DFT results

Formula & Symmetry & System & Functional & Remark & Result \\
\hline
RaSb$_{2}$O$_{6}$ & P$\bar{3}$1m & - & HSEsol & doubtful & harmonic mean of the directional hole effective masses 1.653 m0 \\
BaSrCa$_{2}$Zr$_{2}$Ti$_{2}$O$_{12}$ & R3m & - & r2SCAN & - & harmonic mean of the directional hole effective masses 1.409 m0 \\
Pt$_{3}$Sn$_{2}$SeS$_{9}$ & Cm & - & SCAN+rVV10 & doubtful & harmonic mean of the directional hole effective masses 1.036 m0 \\
Be$_{4}$ZnCd$_{3}$S$_{2}$Te$_{6}$ & Fmm2 & - & r2SCAN & - & harmonic mean of the directional hole effective masses 0.320 m0; enthalpy of mixing ΔH$_{mix}$ from the Pmm2 end members Be$_{2}$Cd$_{2}$STe$_{3}$ and Be$_{2}$Zn$_{2}$STe$_{3}$ 2.845 meV/atom \\
RbK2OCl & P4/mbm & - & r²SCAN-L & - & harmonic mean of the directional hole effective masses 1.263 m0 \\
PbBiSbO$_{6}$ & P312 & - & r²SCAN-L & - & harmonic mean of the directional hole effective masses 0.731 m0; enthalpy of mixing ΔH$_{mix}$ from the P$\bar{3}$1m end members PbSb$_{2}$O$_{6}$ and PbBi$_{2}$O$_{6}$ 5.659 meV/atom \\
KYSiSe$_{3}$S & P2$_{1}$ & - & PBEsol & - & harmonic mean of the directional hole effective masses 0.722 m0; enthalpy of mixing ΔH$_{mix}$ from the P21 end members KYSiS$_{4}$ and KYSiSe$_{4}$ -1.945 meV/atom \\
CoO$_{8}$Cl$_{2}$ & R$\bar{3}$ & 2D form, 1 monolayer & rVV10 & - & harmonic mean of the directional hole effective masses 5.762 m0; maximum local spin moment 2.563 μB \\
SrGeN$_{2}$ & P2$_{1}$/c & - & optB88-vdW & doubtful & harmonic mean of the directional hole effective masses 1.985 m0 \\
Mg$_{4}$Ge$_{2}$SnSiN$_{8}$ & C2 & - & r2SCAN & - & harmonic mean of the directional hole effective masses 0.716 m0; enthalpy of mixing ΔH$_{mix}$ from the I$\bar{4}$ end members Mg$_{2}$GeSiN$_{4}$ and Mg$_{2}$GeSnN$_{4}$ 25.98 meV/atom \\
CaLaAgTe$_{3}$ & Cmcm & - & PBEsol & - & harmonic mean of the directional hole effective masses 0.490 m0; arithmetic mean of the Voigt and Reuss shear moduli 10.84 GPa; Hill-averaged Young's modulus 29.76 GPa; Poisson's ratio (Voigt–Reuss–Hill average) 0.373; longitudinal wave speed c$_{L}$ in a polycrystal 2.958 km/s; S-wave velocity of the polycrystalline material 1.330 km/s \\
KNaRu2O6 & C2/c & - & HISS & not the ground state; doubtful & harmonic mean of the directional hole effective masses 3.987 m0 \\
Cd$_{2}$HgZn$_{2}$S$_{5}$ & Cm & - & r2SCAN & - & harmonic mean of the directional hole effective masses 0.350 m0 \\
MgZn$_{3}$Se$_{3}$Te & P3m1 & - & PBEsol & - & harmonic mean of the directional hole effective masses 0.267 m0; arithmetic mean of the Voigt and Reuss shear moduli 22.08 GPa; Hill-averaged Young's modulus 58.46 GPa; elastic stiffness c11 86.95 GPa; elastic stiffness c12 42.32 GPa \\
Cs2KMoBrCl5 & I4mm & - & LDA & - & harmonic mean of the directional hole effective masses 3.074 m0; maximum local spin moment 2.340 μB \\
K2MnH6 & Fm-3m & - & LDA (VWN) & doubtful & harmonic mean of the directional hole effective masses 2.780 m0 \\
Sr$_{2}$TeH$_{2}$ & C2/m & - & BEEF-vdW & - & harmonic mean of the directional hole effective masses 0.654 m0 \\
K2PbMo2O8 & R-3m & - & r2SCAN & - & harmonic mean of the directional hole effective masses 1.012 m0 \\
HgTeCl & P$\bar{1}$ & 2D form, 2-layer-thick film & r²SCAN+D3(BJ) & - & harmonic mean of the directional hole effective masses 0.298 m0 \\
CuAsO$_{2}$ & P$\bar{1}$ & 2D form, 1 monolayer & rVV10 & - & harmonic mean of the directional hole effective masses 0.961 m0 \\
Cd$_{4}$ZnTe$_{5}$ & Cm & - & r2SCAN & - & harmonic mean of the directional hole effective masses 0.213 m0 \\
AgAuIn$_{2}$O$_{4}$ & P2/m & - & OFR2 & - & harmonic mean of the directional hole effective masses 0.536 m0 \\
BiSbSeTe$_{2}$ & Cm & - & r²SCAN+D3(BJ) & - & harmonic mean of the directional hole effective masses 0.248 m0 \\
In$_{3}$GaAl$_{8}$As$_{12}$ & Cm & - & r²SCAN-L & - & harmonic mean of the directional hole effective masses 0.238 m0 \\